DFT results

Q: What does HSE06 give for the (100) surface of Mg2HfO4 [C2/m] (5.3 Å film)?
A: The calculated VBM–CBM gap is 5.5 eV.

Task: estimate the PBEsol result for gold substituting for titanium (site 1 of 2) in Ti₃La₄O₁₂ [R3̄] (1 in 6).
Answer: net magnetic moment of the simulation cell (spin only) 1 μB and largest single-site spin moment (m_max) 0.322 μB

Q: What does LDA give for the (110) surface of Cr₄Mo₃ [I4/mmm] (4.2 Å film)?
A: The DOS near E_F (about ±0.2 eV) is 1.246 states/eV per atom.

Task: estimate the r2SCAN result for chromium substituting for rhodium in L12 Rh₃V (1 in 24).
Answer: unit-cell parameter a 3.774 angstrom, average distance from the dopant site to its 12 nearest neighbors 2.665 angstrom and per-atom volume change ΔV/V_0 -0.023 %

Q: What does r2SCAN give for boron substituting for carbon in RhBa₃C₃N₃ [P6₃/m] (1 in 12)?
A: The unit-cell parameter a is 9.278 angstrom, the c lattice constant is 5.821 angstrom, the mean nearest-neighbor distance d_NN of the dopant site is 1.319 angstrom and the per-atom volume change ΔV/V_0 is 0.516 %.

Task: estimate the r2SCAN+D3(BJ) result for a sheet of YFBr₂ [P6₃/mmc] (3 layers).
Answer: calculated direct band gap 4.428 eV

Task: estimate the r2SCAN result for the (010) surface of TiNi2CuAl2 [Amm2] (4.2 Å film).
Answer: E_surf 1.7 J m⁻²

Task: estimate the r2SCAN result for O substituting for F in CaF2 [Fm-3m] (12.5% O).
Answer: net magnetic moment of the simulation cell (spin only) 1 μB and largest single-site spin moment (m_max) 0.863 μB

Task: estimate the PET-OMat-S (machine-learned potential) result for Ir₄Co₄RhTi₃ [P2/m].
Answer: G_H 126.5 GPa, E_VRH 320.3 GPa, max. Γ phonon freq. (computed cell) 276.3 cm-1, ΔE_mix vs. P2/m Ti₃RhCo₈ and P2/m Ti₃RhIr₈ -10.60 meV/atom, Poisson's ratio (Voigt–Reuss–Hill average) 0.266 and longitudinal wave velocity of the polycrystalline aggregate 5.500 km s⁻¹

Q: What does LDA give for Zr substituting for Ti in TiSn2S2Se4 [P-3m1] (1 in 4) (remark: doubtful: it includes the strain energy of another functional's geometry)?
A: The substitution energy E_sub is -0.8 eV.

Task: estimate the r2SCAN result for the (100) surface of In₃YMg₂ [Cmmm] (4.5 Å film).
Answer: E_surf 0.8 J m⁻²

Task: estimate the SevenNet-l3i5+D3(BJ) (machine-learned potential) result for Bi₂AgO₃F [P2₁/m] (remark: without LO-TO splitting).
Answer: highest Γ-point phonon frequency 529 cm-1

Task: estimate the r2SCAN result for aluminum substituting for silver in Ag₃AsO₄ [P4̄3n] (8.33% Al).
Answer: DOS near E_F (about ±0.4 eV) 0.055 states/eV per atom

Q: What does PBEsol give for cobalt substituting for nickel (site 1 of 3) in Ni₃Ca₂P₄ [P4̄m2] (1 in 12)?
A: The substitution energy E_sub is 0.2 eV.

Task: estimate the PBEsol result for the (101̄0) surface of kotulskite (PdTe) [P6₃/mmc] (3.6 Å film).
Answer: E_surf 0.5 J m⁻²

Q: What does r2SCAN give for neutral aluminum on the manganese site (6-fold site) in Al₂Mn₃B₂ [Cmmm] (35-atom cell, from the pure elements) (remark: doubtful)?
A: The formation enthalpy is 1.7 eV.

Q: What does PBEsol give for CsRbBr2F12 [R-3m] (remark: doubtful)?
A: The CBM effective mass is 3.24 m_e.

Q: What does PBEsol give for bismuth substituting for silicon in PdCo₂Si₂ [P4/mbm] (1 in 12)?
A: The DOS near E_F (about ±0.4 eV) is 0.558 states/eV per atom.

Task: estimate the r2SCAN result for the (010) surface of ZnHgSe₂ [Cm] (8.3 Å film).
Answer: E_surf 0.3 J m⁻²

Q: What does HSE06 give for N substituting for O in Sr3CaIrO6 [R-3c] (1 in 24) (remark: doubtful: it includes the strain energy of another functional's geometry)?
A: The substitution energy E_sub is 3.8 eV.

Task: estimate the PBEsol result for germanium substituting for gallium in SnGaTi₄ [P6̄m2] (1 in 6).
Answer: DOS near E_F (about ±0.4 eV) 0.978 states/eV per atom

Q: What does r2SCAN give for GaFeMnMo [F4̄3m]?
A: The mean atomic volume is 12 Å^3/atom.

Q: What does r2SCAN give for titanium substituting for calcium in Pt₃IrCa₂Si₄ [C222] (1 in 6)?
A: The DOS near E_F (about ±0.4 eV) is 0.368 states/eV per atom.

Task: estimate the PBEsol result for TaV5C4 [C2/m].
Answer: Debye temperature from elastic constants 630.9 K